r²SCAN+U predicts that orthorhombic Li5NiF8 (space group Cmmm, No. 65) has an energy separation to the next valence band of the same spin of 0.91 eV and an absolute VBM↑–VBM↓ separation of 0.83 eV.

r²SCAN+rVV10 predicts that monoclinic Rb2Er2PaS6 (space group C2/m, No. 12) has an energy separation to the next valence band of the same spin of 2.32 eV and an absolute VBM↑–VBM↓ separation of 2.29 eV.

r²SCAN+U gives monoclinic Ba8Mn8O21 (space group Pm, No. 6) an energy separation to the next valence band of the same spin of 0.15 eV.

r2SCAN gives tetragonal SCBO (space group I4/mcm, No. 140) an energy separation to the next valence band of the same spin of 0.13 eV.

r²SCAN+U+rVV10 gives rhombohedral Pb2VBr6 (space group R-3, No. 148) an energy separation to the next valence band of the same spin of 0.01 eV.

r2SCAN gives Gd2BiAuO6 (space group P-1) an energy separation to the next valence band of the same spin of 0.11 eV.

r²SCAN+U predicts that monoclinic LiTi2O4 (space group C2/m, No. 12) has an energy separation to the next valence band of the same spin of 0.01 eV.

r²SCAN+U predicts that monoclinic KMnGeF5 (space group C2/c, No. 15) has an energy separation to the next valence band of the same spin of 0.08 eV.

r²SCAN+rVV10 gives tetragonal Cs2Hg2MnCl4 (space group I4/mmm, No. 139) an energy separation to the next valence band of the same spin of 0.12 eV.

r2SCAN predicts that rhombohedral GaCr3HfSe8 (space group R3m, No. 160) has an energy separation to the next valence band of the same spin of 0.00 eV.

r²SCAN+U predicts that trigonal BaSrFe4O8 (space group P-31m, No. 162) has an energy separation to the next valence band of the same spin of 0.01 eV.

r2SCAN predicts that monoclinic Li3MnH7 (space group Cm, No. 8) has an energy separation to the next valence band of the same spin of 0.70 eV.

r²SCAN+rVV10 gives tetragonal BaMn2Sb2 (space group I4/mmm, No. 139) an energy separation to the next valence band of the same spin of 0.15 eV.

r²SCAN+U gives monoclinic chromium metaphosphate (space group C2/c, No. 15) an energy separation to the next valence band of the same spin of 0.00 eV.

r2SCAN predicts that orthorhombic Sr2MnZrS5 (space group Cmc2_1, No. 36) has an energy separation to the next valence band of the same spin of 0.00 eV.

r²SCAN+U+rVV10 gives Cs2KCrCl6 (space group Fm-3m) an energy separation to the next valence band of the same spin of 0.00 eV.

r²SCAN+rVV10 predicts that tetragonal Cs2TcIBr5 (space group I4mm, No. 107) has an energy separation to the next valence band of the same spin of 0.00 eV.

r²SCAN+rVV10 predicts that CmHI2 (space group R3m) has an energy separation to the next valence band of the same spin of 0.38 eV.

r²SCAN+U gives rhombohedral Ba2Mn(BO3)2 (space group R-3m, No. 166) an energy separation to the next valence band of the same spin of 0.33 eV.

r²SCAN+rVV10 gives tetragonal Ba4InTe5 (space group I4, No. 79) an energy separation to the next valence band of the same spin of 0.68 eV.

r2SCAN gives triclinic Sr2Ru3O10 (space group P-1, No. 2) an energy separation to the next valence band of the same spin of 0.17 eV.

r²SCAN+rVV10 gives CsLiCuBr4 (space group P-1) an energy separation to the next valence band of the same spin of 0.02 eV.

r²SCAN+U+rVV10 gives monoclinic CsTlCoCl6 (space group C2, No. 5) an energy separation to the next valence band of the same spin of 0.02 eV.

r²SCAN+U gives monoclinic CaFeSbO5 (space group C2/c, No. 15) an energy separation to the next valence band of the same spin of 0.04 eV.